First-principles data

compound & system & method & remark & result \\
\hline
molecular O$_2$ at an interstitial site in a-InGaZnO$_4$ generated with a cooling rate of 3 K/ps & cavity-adjacent site, triplet η¹-O$_2$ on Zn when q = 0, r(Zn–O) = 2.43 Å, terminal O not metal-coordinated & HISS & a learned potential made the glass; not checked against measurements, and a related check on crystals missed; one site in one model & transition level below conduction band (-1/-2) 0.91 eV \\
AlF3 adsorbed on Al-terminated RuAl(100) & - & rev-vdW-DF2 & - & shortest bond from adsorbate Al to surface Ru 2.53 Å; shortest bond from adsorbate Al to surface Al 2.67 Å; shortest bond from adsorbate F to surface Al 1.90 Å; longest Al-F bond length within the adsorbate 1.82 Å \\